Relaxed structures from a DFT study of Al(C2H5)2(acac) adsorbed on Al/Ru-terminated RuAl(110)

They can include metastable forms and reference structures, such as a clean host or a free molecule. Learned potentials proposed many of the starting structures, and made any amorphous part.

A slab (Al57C9H17O2Ru56), relaxed in rev-vdW-DF2 with the first 56 atoms held:
141
Lattice="14.6617 0 0 -4.8872 12.0953 0 0 0 25" pbc="T T F"
Al 3.665 0 6
Al 10.996 0 6
Ru 1.222 0.864 6
Ru 8.553 0.864 6
Al 6.109 1.728 6
Al 13.44 1.728 6
Ru 3.665 2.592 6
Ru 10.996 2.592 6
Al 1.222 3.456 6
Al 8.553 3.456 6
Ru -1.222 4.32 6
Ru 6.109 4.32 6
Al 3.665 5.184 6
Al 10.996 5.184 6
Ru 1.222 6.048 6
Ru 8.553 6.048 6
Al -1.222 6.912 6
Al 6.109 6.912 6
Ru 3.665 7.776 6
Ru 10.996 7.776 6
Al 1.222 8.639 6
Al 8.553 8.639 6
Ru -1.222 9.503 6
Ru 6.109 9.503 6
Al -3.665 10.367 6
Al 3.665 10.367 6
Ru 1.222 11.231 6
Ru 8.553 11.231 6
Al 0 0 8.116
Al 7.331 0 8.116
Ru 4.887 0.864 8.116
Ru 12.218 0.864 8.116
Al 2.444 1.728 8.116
Al 9.774 1.728 8.116
Ru 0 2.592 8.116
Ru 7.331 2.592 8.116
Al 4.887 3.456 8.116
Al 12.218 3.456 8.116
Ru 2.444 4.32 8.116
Ru 9.774 4.32 8.116
Al 0 5.184 8.116
Al 7.331 5.184 8.116
Ru -2.444 6.048 8.116
Ru 4.887 6.048 8.116
Al 2.444 6.912 8.116
Al 9.774 6.912 8.116
Ru 0 7.776 8.116
Ru 7.331 7.776 8.116
Al -2.444 8.639 8.116
Al 4.887 8.639 8.116
Ru 2.444 9.503 8.116
Ru 9.774 9.503 8.116
Al 0 10.367 8.116
Al 7.331 10.367 8.116
Ru -2.444 11.231 8.116
Ru 4.887 11.231 8.116
Ru 1.237 0.868 10.237
Ru 8.554 0.869 10.207
Al 6.115 1.739 10.202
Al 13.452 1.732 10.213
Ru 3.658 2.583 10.236
Ru 11 2.582 10.206
Al 8.558 3.459 10.208
Ru -1.216 4.299 10.221
Ru 6.12 4.338 10.197
Al 3.65 5.18 10.208
Al 10.999 5.176 10.202
Ru 8.555 6.048 10.21
Ru 1.231 6.055 10.212
Al -1.228 6.902 10.196
Al 6.117 6.921 10.199
Ru 3.672 7.776 10.212
Ru 10.984 7.771 10.207
Al 8.547 8.638 10.215
Al 1.227 8.651 10.2
Ru -1.225 9.502 10.206
Ru 6.105 9.503 10.209
Al -3.665 10.366 10.223
Al 3.661 10.37 10.212
Ru 1.221 11.245 10.216
Ru 8.539 11.221 10.194
Al -1.226 12.078 10.237
Al 6.1 12.09 10.204
Al 1.219 3.459 10.314
Al 7.376 0 12.34
Ru 4.965 0.821 12.292
Ru 12.21 0.843 12.276
Al 2.504 1.705 12.326
Al 9.775 1.73 12.336
Ru 7.331 2.607 12.298
Al 12.2 3.442 12.308
Al 4.896 3.48 12.263
Ru 9.778 4.329 12.304
Al -0.017 5.196 12.27
Al 7.339 5.188 12.347
Ru 12.197 6.044 12.298
Ru 4.905 6.061 12.273
Al 2.458 6.924 12.33
Al 9.755 6.916 12.349
Ru 0.003 7.766 12.282
Ru 7.311 7.773 12.309
Al -2.447 8.605 12.294
Al 4.878 8.646 12.345
Ru 2.433 9.506 12.308
Ru 9.751 9.5 12.308
Al -0.005 10.346 12.326
Al 7.327 10.357 12.341
Ru 4.898 11.225 12.311
Al 9.759 12.077 12.254
Ru -2.461 11.192 12.379
Ru -0.047 2.608 12.524
Ru 2.453 4.357 12.49
O 3.029 1.917 14.184
H -2.265 10.549 14.161
C 3.016 3.36 14.369
C 0.41 3.264 14.514
C 1.719 3.964 14.518
O 0.381 1.876 14.558
H 9.903 10.199 14.733
H 5.118 3.42 14.929
C -2.784 11.116 15.013
H 1.708 4.91 15.072
H -0.807 4.959 15.129
H 13.039 3.373 15.24
Al 1.85 0.982 15.257
C 4.142 3.793 15.28
H 4.194 4.89 15.334
C -0.665 3.894 15.373
C -3.942 10.226 15.486
H -3.626 9.183 15.659
H -1.941 11.029 15.734
H 3.98 3.39 16.296
H -0.367 3.817 16.435
H 10.27 10.597 16.422
C 1.93 1.509 17.159
H 1.919 2.613 17.234
H 4.091 1.235 17.493
H 0.989 1.189 17.645
C 3.127 0.947 17.946
H -1.778 11.942 17.977
H 3.147 1.295 18.991

A slab (Al57C9H17O2Ru56), relaxed in rev-vdW-DF2 with the first 56 atoms held:
141
Lattice="14.6617 0 0 -4.8872 12.0953 0 0 0 25" pbc="T T F"
Al 3.665 0 6
Al 10.996 0 6
Ru 1.222 0.864 6
Ru 8.553 0.864 6
Al 6.109 1.728 6
Al 13.44 1.728 6
Ru 3.665 2.592 6
Ru 10.996 2.592 6
Al 1.222 3.456 6
Al 8.553 3.456 6
Ru -1.222 4.32 6
Ru 6.109 4.32 6
Al 3.665 5.184 6
Al 10.996 5.184 6
Ru 1.222 6.048 6
Ru 8.553 6.048 6
Al -1.222 6.912 6
Al 6.109 6.912 6
Ru 3.665 7.776 6
Ru 10.996 7.776 6
Al 1.222 8.639 6
Al 8.553 8.639 6
Ru -1.222 9.503 6
Ru 6.109 9.503 6
Al -3.665 10.367 6
Al 3.665 10.367 6
Ru 1.222 11.231 6
Ru 8.553 11.231 6
Al 0 0 8.116
Al 7.331 0 8.116
Ru 4.887 0.864 8.116
Ru 12.218 0.864 8.116
Al 2.444 1.728 8.116
Al 9.774 1.728 8.116
Ru 0 2.592 8.116
Ru 7.331 2.592 8.116
Al 4.887 3.456 8.116
Al 12.218 3.456 8.116
Ru 2.444 4.32 8.116
Ru 9.774 4.32 8.116
Al 0 5.184 8.116
Al 7.331 5.184 8.116
Ru -2.444 6.048 8.116
Ru 4.887 6.048 8.116
Al 2.444 6.912 8.116
Al 9.774 6.912 8.116
Ru 0 7.776 8.116
Ru 7.331 7.776 8.116
Al -2.444 8.639 8.116
Al 4.887 8.639 8.116
Ru 2.444 9.503 8.116
Ru 9.774 9.503 8.116
Al 0 10.367 8.116
Al 7.331 10.367 8.116
Ru -2.444 11.231 8.116
Ru 4.887 11.231 8.116
Al 3.669 0.006 10.218
Al 10.999 0.007 10.204
Ru 1.221 0.857 10.206
Ru 8.547 0.879 10.204
Al 13.445 1.735 10.197
Ru 3.681 2.596 10.241
Ru 11 2.604 10.191
Al 1.219 3.438 10.194
Ru -1.221 4.326 10.198
Al 3.672 5.189 10.225
Al 10.988 5.184 10.216
Ru 1.213 6.032 10.191
Ru 8.542 6.038 10.239
Al -1.222 6.915 10.203
Al 6.097 6.908 10.226
Ru 3.659 7.782 10.195
Ru 11 7.775 10.204
Al 1.207 8.633 10.196
Al 8.566 8.641 10.191
Ru -1.235 9.502 10.202
Ru 6.125 9.508 10.199
Al -3.671 10.365 10.206
Al 3.672 10.375 10.198
Ru 1.213 11.227 10.19
Ru 8.557 11.238 10.207
Al 6.112 1.735 10.259
Al 8.546 3.459 10.26
Ru 6.108 4.323 10.336
Ru 4.907 0.802 12.349
Ru 12.267 0.879 12.294
Al 2.454 1.706 12.315
Al 9.857 1.679 12.278
Ru 0.01 2.583 12.302
Al 12.248 3.465 12.306
Ru 2.365 4.324 12.274
Al -0.045 5.188 12.336
Ru -2.446 6.068 12.29
Al 2.366 6.912 12.275
Al 9.77 6.908 12.312
Ru -0.026 7.777 12.303
Ru 7.336 7.866 12.271
Al 4.888 8.696 12.292
Ru 2.436 9.475 12.273
Ru 9.771 9.494 12.302
Al -0.005 10.339 12.307
Al 7.349 10.424 12.348
Ru -2.452 11.212 12.29
Ru 4.91 11.229 12.298
Al 2.481 12.01 12.273
Al -4.865 12.083 12.348
Al 4.817 3.504 12.418
Ru 9.824 4.293 12.355
Al 7.296 5.283 12.412
Ru 4.804 6.146 12.384
Al -2.457 8.641 12.351
Ru 7.442 2.438 12.549
H 4.28 6.963 14.039
H 4.583 0.538 14.26
C 6.048 2.261 14.348
O 5.132 3.365 14.312
C 8.085 3.732 14.344
H 10.194 4.56 14.251
O 7.324 4.949 14.302
C 7.412 2.519 14.704
C 5.387 1.034 14.907
C 9.457 3.972 14.903
C 4.498 6.367 14.994
H 2.674 5.141 15.099
H 6.115 0.261 15.181
H 7.974 1.743 15.229
H 9.951 3.038 15.199
Al 5.73 4.85 15.241
H 2.405 6.845 15.512
C 3.128 6.014 15.601
H 4.974 7.186 15.569
H 4.796 1.325 15.794
H 9.37 4.643 15.776
H 3.22 5.77 16.672
C 6.093 4.439 17.138
H 6.836 3.627 17.231
H 7.5 6.092 17.506
H 5.173 4.039 17.603
C 6.576 5.668 17.932
H 5.827 6.476 17.927
H 6.788 5.434 18.988

A slab (Al57C9H17O2Ru56), relaxed in rev-vdW-DF2 with the first 56 atoms held:
141
Lattice="14.6617 0 0 -4.8872 12.0953 0 0 0 25" pbc="T T F"
Al 3.665 0 6
Al 10.996 0 6
Ru 1.222 0.864 6
Ru 8.553 0.864 6
Al 6.109 1.728 6
Al 13.44 1.728 6
Ru 3.665 2.592 6
Ru 10.996 2.592 6
Al 1.222 3.456 6
Al 8.553 3.456 6
Ru -1.222 4.32 6
Ru 6.109 4.32 6
Al 3.665 5.184 6
Al 10.996 5.184 6
Ru 1.222 6.048 6
Ru 8.553 6.048 6
Al -1.222 6.912 6
Al 6.109 6.912 6
Ru 3.665 7.776 6
Ru 10.996 7.776 6
Al 1.222 8.639 6
Al 8.553 8.639 6
Ru -1.222 9.503 6
Ru 6.109 9.503 6
Al -3.665 10.367 6
Al 3.665 10.367 6
Ru 1.222 11.231 6
Ru 8.553 11.231 6
Al 0 0 8.116
Al 7.331 0 8.116
Ru 4.887 0.864 8.116
Ru 12.218 0.864 8.116
Al 2.444 1.728 8.116
Al 9.774 1.728 8.116
Ru 0 2.592 8.116
Ru 7.331 2.592 8.116
Al 4.887 3.456 8.116
Al 12.218 3.456 8.116
Ru 2.444 4.32 8.116
Ru 9.774 4.32 8.116
Al 0 5.184 8.116
Al 7.331 5.184 8.116
Ru -2.444 6.048 8.116
Ru 4.887 6.048 8.116
Al 2.444 6.912 8.116
Al 9.774 6.912 8.116
Ru 0 7.776 8.116
Ru 7.331 7.776 8.116
Al -2.444 8.639 8.116
Al 4.887 8.639 8.116
Ru 2.444 9.503 8.116
Ru 9.774 9.503 8.116
Al 0 10.367 8.116
Al 7.331 10.367 8.116
Ru -2.444 11.231 8.116
Ru 4.887 11.231 8.116
Al 10.996 0.007 10.205
Ru 1.215 0.864 10.195
Ru 8.554 0.862 10.214
Al 6.122 1.727 10.211
Al 13.428 1.716 10.201
Ru 3.683 2.592 10.194
Ru 10.991 2.592 10.208
Al 1.235 3.456 10.199
Al 8.555 3.454 10.214
Ru -1.221 4.308 10.209
Ru 6.118 4.322 10.209
Al 3.677 5.185 10.201
Al 11.002 5.191 10.197
Ru 8.554 6.042 10.202
Ru 1.218 6.054 10.199
Al -1.259 6.887 10.24
Al 6.119 6.913 10.198
Ru 3.684 7.78 10.189
Ru 10.992 7.787 10.242
Al 8.537 8.624 10.189
Al 1.247 8.653 10.197
Ru 6.104 9.509 10.204
Al -3.654 10.376 10.225
Al 3.66 10.372 10.209
Ru 1.209 11.227 10.246
Ru 8.543 11.216 10.197
Al -1.232 12.081 10.226
Ru -1.212 9.482 10.35
Al 14.596 0.023 12.293
Ru 4.888 0.891 12.289
Ru 12.194 0.878 12.309
Al 2.444 1.795 12.269
Ru -0.008 2.588 12.282
Ru 7.342 2.597 12.314
Al 4.904 3.474 12.338
Al 12.226 3.455 12.329
Ru 2.465 4.336 12.291
Ru 9.818 4.346 12.287
Al 0.026 5.122 12.293
Al 7.37 5.171 12.348
Ru 4.939 6.051 12.294
Al 2.537 6.886 12.268
Al 9.758 6.912 12.307
Ru 7.323 7.777 12.303
Al 4.896 8.656 12.325
Ru 2.472 9.498 12.297
Ru 9.649 9.546 12.266
Al 7.253 10.391 12.344
Ru 4.866 11.268 12.297
Al 7.312 0.007 12.353
Al 9.768 1.76 12.352
Ru 0.129 7.67 12.358
Al -2.586 8.702 12.391
Ru -2.512 11.329 12.381
Ru -2.409 6.074 12.462
Al -0.033 10.387 12.493
H 1.813 0.009 14.037
C -1.941 7.164 14.314
O -2.578 8.483 14.27
C 0.368 8.464 14.341
O -0.208 9.78 14.329
C -0.468 7.291 14.429
H 2.424 9.181 14.501
H 0.015 6.426 14.899
H 4.185 0.663 15.003
C 1.699 8.512 15.041
C -2.601 11.65 14.979
H 2.159 7.519 15.132
H 10.982 6.203 15.209
Al -1.808 9.856 15.238
H 12.503 5.288 15.395
C 12.062 6.295 15.379
H 2.787 1.643 15.495
C 3.225 0.63 15.553
H -3.533 11.596 15.579
H 1.581 8.958 16.045
H -2.441 6.755 16.373
H 3.46 0.434 16.612
C -1.563 9.381 17.137
H -1.06 8.401 17.233
H 11.06 8.657 17.548
H -0.856 10.105 17.584
H -3.358 10.364 17.936
C -2.87 9.376 17.951
H -2.71 9.115 19.009

A slab (Al57C9H17O2Ru56), relaxed in rev-vdW-DF2 with the first 56 atoms held:
141
Lattice="14.6617 0 0 -4.8872 12.0953 0 0 0 25" pbc="T T F"
Al 3.665 0 6
Al 10.996 0 6
Ru 1.222 0.864 6
Ru 8.553 0.864 6
Al 6.109 1.728 6
Al 13.44 1.728 6
Ru 3.665 2.592 6
Ru 10.996 2.592 6
Al 1.222 3.456 6
Al 8.553 3.456 6
Ru -1.222 4.32 6
Ru 6.109 4.32 6
Al 3.665 5.184 6
Al 10.996 5.184 6
Ru 1.222 6.048 6
Ru 8.553 6.048 6
Al -1.222 6.912 6
Al 6.109 6.912 6
Ru 3.665 7.776 6
Ru 10.996 7.776 6
Al 1.222 8.639 6
Al 8.553 8.639 6
Ru -1.222 9.503 6
Ru 6.109 9.503 6
Al -3.665 10.367 6
Al 3.665 10.367 6
Ru 1.222 11.231 6
Ru 8.553 11.231 6
Al 0 0 8.116
Al 7.331 0 8.116
Ru 4.887 0.864 8.116
Ru 12.218 0.864 8.116
Al 2.444 1.728 8.116
Al 9.774 1.728 8.116
Ru 0 2.592 8.116
Ru 7.331 2.592 8.116
Al 4.887 3.456 8.116
Al 12.218 3.456 8.116
Ru 2.444 4.32 8.116
Ru 9.774 4.32 8.116
Al 0 5.184 8.116
Al 7.331 5.184 8.116
Ru -2.444 6.048 8.116
Ru 4.887 6.048 8.116
Al 2.444 6.912 8.116
Al 9.774 6.912 8.116
Ru 0 7.776 8.116
Ru 7.331 7.776 8.116
Al -2.444 8.639 8.116
Al 4.887 8.639 8.116
Ru 2.444 9.503 8.116
Ru 9.774 9.503 8.116
Al 0 10.367 8.116
Al 7.331 10.367 8.116
Ru -2.444 11.231 8.116
Ru 4.887 11.231 8.116
Al 3.663 0.012 10.191
Ru 1.205 0.867 10.211
Ru 8.559 0.862 10.207
Al 6.122 1.731 10.194
Al 13.446 1.738 10.225
Ru 3.666 2.602 10.195
Ru 10.996 2.582 10.194
Al 8.565 3.458 10.204
Ru -1.214 4.323 10.24
Ru 6.127 4.325 10.189
Al 3.688 5.19 10.217
Al 10.988 5.175 10.203
Ru 8.548 6.053 10.202
Al -1.203 6.93 10.23
Al 6.097 6.915 10.204
Ru 10.997 7.767 10.214
Al 1.205 8.627 10.236
Al 8.556 8.641 10.203
Ru -1.244 9.506 10.196
Ru 6.11 9.498 10.217
Al -3.685 10.358 10.203
Al 3.67 10.36 10.217
Ru 1.238 11.236 10.183
Ru 8.54 11.229 10.199
Al 6.105 12.089 10.213
Al 1.202 3.44 10.264
Ru 1.245 6.031 10.305
Ru 3.645 7.777 10.251
Al -0.034 10.487 12.215
Ru 4.904 0.91 12.275
Ru 12.222 0.859 12.283
Al 2.459 1.645 12.288
Al 9.798 1.711 12.349
Ru 7.375 2.576 12.291
Al 4.984 3.456 12.275
Al 12.201 3.461 12.274
Ru 9.778 4.308 12.31
Al 7.352 5.182 12.323
Al -0.104 5.272 12.3
Ru 4.928 6.052 12.305
Ru 12.139 6.109 12.287
Al 9.714 6.9 12.346
Ru 7.307 7.798 12.29
Ru 2.39 9.501 12.348
Ru 9.762 9.48 12.309
Al 7.328 10.376 12.348
Ru -2.458 11.21 12.276
Ru 4.892 11.231 12.298
Al 9.774 12.031 12.303
Al 2.452 12.083 12.336
Ru 2.58 4.187 12.405
Al -2.45 8.646 12.374
Al 4.838 8.655 12.369
Ru 0.012 2.5 12.549
Al 2.429 6.864 12.474
Ru 0.024 7.968 12.518
H -0.701 1.866 14.139
H 1.982 9.718 14.093
O -0.157 4.94 14.174
C 0.57 3.733 14.288
C 1.017 9.013 14.275
C 2.772 5.082 14.402
O 2.156 6.354 14.375
C 2.005 3.878 14.5
H 4.816 5.855 14.491
Al 0.32 6.689 14.648
H -0.199 10.84 14.605
C -0.18 2.619 14.92
H 2.502 3.023 14.968
H 1.564 8.37 14.997
C 4.121 5.178 15.061
C 0.146 9.94 15.149
H 4.609 4.2 15.162
H 0.445 1.961 15.534
H -1.062 2.981 15.466
H -0.759 9.421 15.492
H 0.707 10.292 16.032
H 4.019 5.647 16.057
H -2.226 5.852 16.117
H -2.316 7.614 16.171
C -0.294 6.822 16.518
C -1.827 6.741 16.633
H 0.16 5.957 17.041
H 0.084 7.716 17.04
H -2.169 6.692 17.68

A slab (Al57C9H17O2Ru56), relaxed in rev-vdW-DF2 with the first 56 atoms held:
141
Lattice="14.6617 0 0 -4.8872 12.0953 0 0 0 25" pbc="T T F"
Al 3.665 0 6
Al 10.996 0 6
Ru 1.222 0.864 6
Ru 8.553 0.864 6
Al 6.109 1.728 6
Al 13.44 1.728 6
Ru 3.665 2.592 6
Ru 10.996 2.592 6
Al 1.222 3.456 6
Al 8.553 3.456 6
Ru -1.222 4.32 6
Ru 6.109 4.32 6
Al 3.665 5.184 6
Al 10.996 5.184 6
Ru 1.222 6.048 6
Ru 8.553 6.048 6
Al -1.222 6.912 6
Al 6.109 6.912 6
Ru 3.665 7.776 6
Ru 10.996 7.776 6
Al 1.222 8.639 6
Al 8.553 8.639 6
Ru -1.222 9.503 6
Ru 6.109 9.503 6
Al -3.665 10.367 6
Al 3.665 10.367 6
Ru 1.222 11.231 6
Ru 8.553 11.231 6
Al 0 0 8.116
Al 7.331 0 8.116
Ru 4.887 0.864 8.116
Ru 12.218 0.864 8.116
Al 2.444 1.728 8.116
Al 9.774 1.728 8.116
Ru 0 2.592 8.116
Ru 7.331 2.592 8.116
Al 4.887 3.456 8.116
Al 12.218 3.456 8.116
Ru 2.444 4.32 8.116
Ru 9.774 4.32 8.116
Al 0 5.184 8.116
Al 7.331 5.184 8.116
Ru -2.444 6.048 8.116
Ru 4.887 6.048 8.116
Al 2.444 6.912 8.116
Al 9.774 6.912 8.116
Ru 0 7.776 8.116
Ru 7.331 7.776 8.116
Al -2.444 8.639 8.116
Al 4.887 8.639 8.116
Ru 2.444 9.503 8.116
Ru 9.774 9.503 8.116
Al 0 10.367 8.116
Al 7.331 10.367 8.116
Ru -2.444 11.231 8.116
Ru 4.887 11.231 8.116
Al 10.956 5.149 10.149
Al 3.672 0 10.192
Ru 1.231 0.847 10.221
Ru 8.559 0.873 10.209
Al 6.12 1.738 10.191
Al 13.462 1.734 10.211
Ru 11.001 2.57 10.209
Al 1.177 3.416 10.241
Al 8.564 3.462 10.223
Ru 6.121 4.322 10.215
Al 3.702 5.216 10.168
Ru 8.541 6.054 10.207
Al -1.179 6.942 10.233
Al 6.107 6.915 10.198
Ru 3.66 7.797 10.209
Ru 10.994 7.766 10.204
Al 1.195 8.615 10.228
Al 8.553 8.644 10.216
Ru -1.228 9.505 10.208
Ru 6.111 9.499 10.208
Al -3.681 10.354 10.2
Al 3.677 10.383 10.212
Ru 1.233 11.228 10.208
Ru 8.546 11.236 10.211
Al 6.102 12.083 10.2
Ru 3.663 2.602 10.261
Ru -1.231 4.342 10.271
Ru 1.223 6.016 10.268
Ru 12.116 6.048 12.217
Al 14.652 0.004 12.337
Ru 4.971 0.792 12.257
Ru 12.202 0.842 12.278
Ru 7.319 2.589 12.304
Al 12.241 3.41 12.327
Ru 2.417 4.355 12.258
Ru 9.832 4.353 12.315
Ru 4.917 6.049 12.28
Al 2.457 6.922 12.305
Al 9.705 6.949 12.332
Ru 7.295 7.773 12.306
Al -2.459 8.628 12.313
Al 4.868 8.654 12.342
Ru 2.443 9.516 12.277
Ru 9.785 9.515 12.318
Al 7.347 10.345 12.339
Al -0.007 10.354 12.309
Ru -2.446 11.211 12.275
Ru 4.927 11.238 12.322
Al 2.513 12.086 12.345
Al 2.481 1.655 12.359
Al 9.771 1.754 12.354
Al 4.908 3.45 12.374
Al -0.02 5.209 12.425
Al 7.359 5.167 12.355
Ru 0.034 2.576 12.482
Ru -0.029 7.817 12.513
O 3.241 2.893 13.693
C 2.238 3.715 14.258
H 0.925 8.292 14.312
C 0.973 2.947 14.424
O -0.273 4.996 14.352
C -0.301 3.592 14.498
Al -1.4 6.503 14.46
C 0.04 7.927 14.912
H 1.067 2.012 14.995
H 12.297 3.388 15.145
H 3.664 5.08 15.135
H 10.169 5.565 15.054
H -1.306 9.661 15.13
C 2.721 4.578 15.393
H 13.347 2.006 15.54
C 13.311 3.101 15.458
H 1.965 5.338 15.631
H 0.556 7.217 15.588
C -0.53 9.119 15.696
H 11.528 7.649 15.816
C 11.898 6.611 15.916
H 0.256 9.854 15.941
C 10.707 5.654 16.015
H 2.882 3.956 16.293
H 11.015 4.639 16.3
H -1.169 3.544 16.456
H -0.988 8.794 16.642
H 9.974 5.99 16.768
H -2.189 6.596 16.863

A slab (Al57C9H17O2Ru56), relaxed in rev-vdW-DF2 with the first 56 atoms held:
141
Lattice="14.6617 0 0 -4.8872 12.0953 0 0 0 25" pbc="T T F"
Al 3.665 0 6
Al 10.996 0 6
Ru 1.222 0.864 6
Ru 8.553 0.864 6
Al 6.109 1.728 6
Al 13.44 1.728 6
Ru 3.665 2.592 6
Ru 10.996 2.592 6
Al 1.222 3.456 6
Al 8.553 3.456 6
Ru -1.222 4.32 6
Ru 6.109 4.32 6
Al 3.665 5.184 6
Al 10.996 5.184 6
Ru 1.222 6.048 6
Ru 8.553 6.048 6
Al -1.222 6.912 6
Al 6.109 6.912 6
Ru 3.665 7.776 6
Ru 10.996 7.776 6
Al 1.222 8.639 6
Al 8.553 8.639 6
Ru -1.222 9.503 6
Ru 6.109 9.503 6
Al -3.665 10.367 6
Al 3.665 10.367 6
Ru 1.222 11.231 6
Ru 8.553 11.231 6
Al 0 0 8.116
Al 7.331 0 8.116
Ru 4.887 0.864 8.116
Ru 12.218 0.864 8.116
Al 2.444 1.728 8.116
Al 9.774 1.728 8.116
Ru 0 2.592 8.116
Ru 7.331 2.592 8.116
Al 4.887 3.456 8.116
Al 12.218 3.456 8.116
Ru 2.444 4.32 8.116
Ru 9.774 4.32 8.116
Al 0 5.184 8.116
Al 7.331 5.184 8.116
Ru -2.444 6.048 8.116
Ru 4.887 6.048 8.116
Al 2.444 6.912 8.116
Al 9.774 6.912 8.116
Ru 0 7.776 8.116
Ru 7.331 7.776 8.116
Al -2.444 8.639 8.116
Al 4.887 8.639 8.116
Ru 2.444 9.503 8.116
Ru 9.774 9.503 8.116
Al 0 10.367 8.116
Al 7.331 10.367 8.116
Ru -2.444 11.231 8.116
Ru 4.887 11.231 8.116
Al 10.959 5.153 10.15
Al 3.671 -0.001 10.191
Ru 1.231 0.849 10.223
Ru 8.56 0.873 10.209
Al 6.12 1.74 10.189
Al 13.461 1.734 10.211
Ru 11 2.57 10.209
Al 1.177 3.418 10.243
Al 8.56 3.461 10.217
Ru 6.119 4.324 10.215
Al 3.698 5.216 10.167
Ru 8.54 6.053 10.206
Al -1.19 6.938 10.239
Al 6.106 6.917 10.198
Ru 3.66 7.799 10.209
Ru 10.992 7.769 10.207
Al 1.197 8.619 10.229
Al 8.552 8.643 10.217
Ru -1.227 9.503 10.208
Ru 6.112 9.5 10.209
Al -3.679 10.355 10.2
Al 3.677 10.384 10.213
Ru 1.234 11.23 10.208
Ru 8.547 11.236 10.213
Al 6.104 12.084 10.199
Ru 3.662 2.601 10.262
Ru -1.231 4.339 10.268
Ru 1.219 6.023 10.263
Ru 12.096 6.039 12.23
Al 14.656 0.005 12.338
Ru 4.972 0.792 12.254
Ru 12.205 0.842 12.279
Ru 7.321 2.588 12.303
Al 12.238 3.41 12.331
Ru 9.824 4.344 12.305
Ru 2.418 4.352 12.259
Ru 4.913 6.048 12.278
Al 2.452 6.923 12.303
Al 9.699 6.943 12.336
Ru 7.295 7.771 12.308
Al -2.444 8.622 12.318
Al 4.87 8.652 12.345
Ru 2.453 9.519 12.277
Ru 9.791 9.514 12.317
Al 7.353 10.343 12.341
Al -0.001 10.351 12.313
Ru -2.442 11.208 12.274
Ru 4.935 11.238 12.321
Al 2.517 12.088 12.347
Al 2.478 1.653 12.363
Al 9.773 1.75 12.354
Al 4.91 3.449 12.371
Al -0.016 5.219 12.404
Al 7.357 5.168 12.355
Ru 0.026 2.58 12.485
Ru -0.02 7.831 12.528
O 3.223 2.892 13.703
C 2.224 3.719 14.261
O -0.263 5.028 14.328
C 0.951 2.964 14.427
Al -1.316 6.587 14.384
C -0.314 3.626 14.495
H 1.421 8.147 14.672
C 0.334 8.02 14.8
H 1.032 2.031 15.004
H 3.659 5.076 15.135
H 0.134 10.177 15.058
H 12.283 3.502 15.167
H 10.2 7.144 15.279
C 2.71 4.586 15.393
H 13.281 2.072 15.535
C 13.289 3.168 15.464
H 0.332 7.162 15.517
H -1.335 9.303 15.491
C -0.236 9.25 15.524
H 1.962 5.356 15.623
H 11.133 8.602 15.629
C -2.448 6.717 16.019
C 10.941 7.571 15.973
H 2.861 3.969 16.298
H 11.947 5.681 16.292
H -1.16 3.592 16.463
H 0.068 9.27 16.585
H -1.783 7.078 16.825
H 10.458 7.644 16.961
